DFT results

At the DFT (PBEsol) level, Ag$_{4}$Hg$_{2}$Ge$_{2}$Te$_{3}$SSe$_{4}$ [P1, triclinic] shows an energy of mixing from Ag2HgGeS2Se2 and Ag2HgGeTe2Se2 in the C2 structure of 9.253 meV/atom.